Computed values

With DFT (r2SCAN), we obtain for TaN (Fm-3m, no. 225) (under uniaxial tension along [111], all other stress components relaxed) (remark: in r2SCAN the structure is unstable, or nearly so, even before it's strained) an interatomic distance of the most elongated Ta-N neighbor pair at 12.5% strain in tension of 2.226 Å, an interatomic distance of the most elongated Ta-N neighbor pair at 15% strain in tension of 2.236 Å, an interatomic distance of the most elongated Ta-N neighbor pair at 17.5% strain in tension of 2.249 Å, an interatomic distance of the most elongated Ta-N neighbor pair at 20% strain in tension of 2.264 Å, an interatomic distance of the most elongated Ta-N neighbor pair at 22.5% strain in tension of 2.280 Å and an interatomic distance of the most elongated Ta-N neighbor pair at 25% strain in tension of 2.298 Å.